{"formula": "reaction of HF2Si-OSiF3 with two HF molecules", "xc": "B3LYP-D4 (Psi4)", "ΔE‡ [eV]": 0.323, "energy change of the reaction [eV]": -0.110}
{"formula": "elimination of COF2 from H2(H3SiO)Si-OCF3", "xc": "ωB97M-V (PySCF, def2-TZVPD)", "ΔE‡ [eV]": 1.378, "energy change of the reaction [eV]": -0.025}
{"formula": "elimination of C2F4 from (H3C)3Si-CF2CF3", "xc": "ωB97M-V (PySCF)", "ΔE‡ [eV]": 2.460, "energy change of the reaction [eV]": 0.260}
{"formula": "CO leaving (H3C)3Si-OCF", "xc": "MP2 (Psi4)", "ΔE‡ [eV]": 0.638, "energy change of the reaction [eV]": -2.376}